Computed values

| formula | case | method | e²Qq/h of ³³S [MHz] | integrated spin magnetization in the atom's Voronoi volume [electrons] |
|---|---|---|---|---|
| 4H-silicon carbide | C-site S neighboring a C interstitial (S_C–Cᵢ), 4H polytype, charge +1, spin 1/2, on the hexagonal site of C, about C1 symmetry, nucleus: S with 4 Si at 2.14 to 2.20 Å, part of the defect, 2.68 Å from the atom with the most spin | PBEsol on HSE06 geometries | 4.62 | 0.024 |